Task: estimate the DFT-PBEsol result for the band of the rock of CH3 bonded to C (the 2nd highest in wavenumber of 5 such; 2 modes per cell) at the reacting site after the step SiH3(NiPr2) → SiH3* + NiPr2* on clean (0001) surface of ruthenium (cell covering 1.0 square nanometres) (remark: such values missed their lab check in r2SCAN+rVV10; the product may have lower forms).
Answer: intensity-weighted average harmonic wavenumber 1089 1/cm

Task: estimate the rev-vdW-DF2 result for the band of the Si-O stretch of O bonded to Si and Zr (one mode per cell) at the reacting site before the step Zr-O-H* + Hf(NMe2)4 → Zr-O-Hf(NMe2)3* + HNMe2 (earlier: ZrCl4 binds at O-H and loses Cl as HCl, then H2O replaces the grafted group's Cl with OH, releasing HCl (three times)) on Q³ α-cristobalite SiO2(101) surface (4.9 SiOH nm⁻²) (cell covering 1.6 square nanometres) (remark: such values missed their lab check in r2SCAN+rVV10).
Answer: harmonic vibrational frequency 1007 1/cm

Task: estimate the r2SCAN+rVV10 result for the band of the symmetric Mo-C stretch of C bonded to three Mo and O (one mode per cell) at the reacting site after the step Ru(dmbd)(CO)3 → Ru(dmbd)(CO)2* + CO* (dmbd = 2,3-dimethylbutadiene) on bare Mo(110) (1.1 nm² cell) (remark: such values missed their lab check in r2SCAN+rVV10; the product may have lower forms).
Answer: harmonic vibrational frequency 533 1/cm and vibrational wavenumber in the harmonic approximation with hydrogen exchanged for deuterium 533 1/cm

Q: What does rev-vdW-DF2 give for the band of the Al-N stretch of NH bonded to Al and Hf (mixed with the bend of NH bonded to Al and Hf; twist of NH2 bonded to Al and Hf; one mode per cell) at the reacting site before the step N-H* + N-Hf(NH2)3* → (N)2Hf(NH2)2* + NH3 (earlier: HfCl4 binds at N-H and loses Cl as HCl, then NH3 replaces the grafted group's Cl with NH2, releasing HCl (three times)) on AlN(10-10), with one NH2 on each top Al and one H on each top N (0.9 nm² cell)?
A: The harmonic vibrational frequency is 800 1/cm.

Q: What does DFT-PBEsol give for the band of the rock of CH3 bonded to Si (mixed with the antisymmetric Si-C stretch of CH3 bonded to Si; the 2nd highest in wavenumber of 3 such; 2 modes per cell) at the reacting site after the step O-H* + SiMe3(NMe2) → O-SiMe3* + HNMe2 on GaAs(110) with 1 ML OH atop surface Ga and 1 ML H atop surface As (one per site) (cell covering 1.4 square nanometres) (remark: the product may have lower forms)?
A: The intensity-weighted average harmonic wavenumber is 727 1/cm.

Task: estimate the DFT-r2SCAN result for Al on Si's site next to N on Si's site in diamond cubic Si in Fd-3m (charge -1, Cs symmetry, local vibrational mode: the highest of 2).
Answer: harmonic frequency 746 1/cm, harmonic frequency calculated in the 64-atom host supercell with one k-point 723 1/cm and harmonic LVM frequency (defect nitrogen as ¹⁵N instead of ¹⁴N) 727 1/cm

Task: estimate the r2SCAN+rVV10 result for the band of the twist of BH2 bonded to two Ge (mixed with the wag of H bonded to B and Ge; one mode per cell) at the reacting site after the step B2H6(g) → BH3* + BH3(g) (at two bonded surface atoms (bare Ge and bare Ge)) on Ge(110) covered with hydrogen except at the reacting site (cell covering 1.4 square nanometres) (remark: the product may have lower forms).
Answer: harmonic vibrational frequency 955 1/cm and vibrational wavenumber in the harmonic approximation with hydrogen exchanged for deuterium 691 1/cm

Q: What does rev-vdW-DF2 give for the band of the symmetric N-H stretch of weakly hydrogen-bonded NH2 bonded to Si (one mode per cell) at the reacting site after the step N-H* + Hf(NMe2)4 → N-Hf(NMe2)3* + HNMe2 on amorphous Si3N4 surface carrying 4.3 × 10¹⁴ NH2/cm² and 4.3 × 10¹⁴ NH/cm² (cell covering 1.2 square nanometres) (remark: such values missed their lab check in r2SCAN+rVV10; one small patch, and a learned potential made the glass; the product may have lower forms)?
A: The harmonic vibrational frequency is 3359 1/cm.

Task: estimate the RPBE at r2SCAN's lattice result for Al on Ga's site next to interstitial N in wurtzite GaN in P63mc (charge +3, C3v symmetry, local vibrational mode: the 2nd highest of 6, 2-fold degenerate) (remark: may lie within the host's longitudinal optical band).
Answer: harmonic frequency calculated in the 72-atom host supercell with one k-point 773 1/cm

Task: estimate the DFT-PBEsol result for the band of the O-H stretch of hydrogen-bonded OH bonded to Ga and In (one mode per cell) at the reacting site after the step O-SiH3* + H2O → O-SiH2(OH)* + H2 (earlier: SiH3(NiPr2) binds at O-H and loses NiPr2 as HNiPr2) on a-InGaZnO4 surface at a coverage of 6.9 OH/nm² (cell covering 1.2 square nanometres) (remark: such values missed their lab check in r2SCAN+rVV10; one small patch, and a learned potential made the glass; the product may have lower forms).
Answer: harmonic vibrational frequency 2926 1/cm

Q: What does DFT-r2SCAN give for the silicon-vacancy pair (SiLa–VO) in hexagonal lanthanum oxide (charge +2, at a 6-fold site of O, C1 but nearly Cs symmetry, local vibrational mode: the 3rd highest of 4, mostly of atoms other than the defect's Si) (remark: its lab check passed, but had no case like this)?
A: The harmonic frequency is 796 1/cm, the ω_harm (defect ²⁸Si → ³⁰Si) is 795 1/cm and the harmonic wavenumber after ¹⁶O → ¹⁸O isotopic substitution of one oxygen atom 1.68 Å from the defect's silicon is 782 1/cm.

Q: What does DFT-PBEsol give for the band of the skeletal bend at C bonded to two C, Co and N (mixed with the Co-C stretch of C bonded to two C, Co and N; the highest in wavenumber of 3 such; one mode per cell) at the reacting site after the step aniline → NHPh* + H* (aniline dissociates at a bond to H) on clean (0001) surface of cobalt (cell covering 0.8 square nanometres) (remark: such values missed their lab check in r2SCAN+rVV10; the product may have lower forms)?
A: The harmonic vibrational frequency is 655 1/cm.